Computed values

2H-SnS2 (P-3m1); r2SCAN+D3(BJ) (remark: doubtful: it includes the strain energy of another functional's geometry); energy of formation -0.6 eV/atom; vs lab value: formation enthalpy -153.6 kJ/mol (hexagonal, 298.15 K)
Sr2TiRuO6 (I4/m); AM05; net moment 0.2 μB/atom
tricesium bismuthide (Cs3Bi) (Fm-3m); GW (G0W0@PBEsol); calculated band gap 0.8 eV; vs lab value: band gap 0.55 eV (β)
ordered Zr0.25Ti0.75O2 (C222); PBE; volume 12 Å³/atom
Nb2Ti6Si7Ge (Pmmm), +1.5% shear strain between [100] and [010]; r²SCAN; density of states within about 0.4 eV of the Fermi level 0.550 states/eV per atom; energy relative to the unstrained cell 0.725 meV/atom; shear stress 1.046 GPa
SrCaZr2O6 (P4/mmm); PBE; volume 14 Å³/atom
cobalt monoselenide (CoSe) (P6_3/mmc); PBE+rVV10L; density of states within about 0.2 eV of the Fermi level 0.921 states/eV per atom
barium aluminum tantalate (Ba2AlTaO6) (Fm-3m); PBEsol; mean electron mass 0.82 m_e
BaSrZrTiO6 (P4/nmm); PBEsol; energy of formation -3.3 eV/atom
K3TaO8 (I-42m), +1.5% biaxial strain in (001), no Poisson relaxation; r²SCAN; mean distance to the nearest neighbour 1.847 Å; shortest distance from K to its first shell of neighbours 2.714 Å; longest distance from K to its first shell of neighbours 2.836 Å
ordered Hf0.75Zr0.25O2 (Cmmm); HSE06@PBE; calculated band gap 5.4 eV
TiNb2TaC4 (P2/m), +2.4% biaxial strain in the (100) plane; PET-OMat-S (machine-learned potential); energy relative to the unstrained cell 19.82 meV/atom; mean in-plane stress, positive in tension 11.81 GPa
FeCo6Pt (P4/mmm), -0.75% biaxial strain parallel to (110); EAM (force field); volume 11 Å³/atom
Ba2TiPbO6 (Amm2); MACE-MPA-0 (machine-learned potential); volume 15 Å³/atom
Ga6Se5S (Cm); PBE+D3(BJ); hole mass (harmonic mean over directions) 0.249 m_e
Li4Ti5Ni3O16 (Cm); PBE+U; net moment 0.1 μB/atom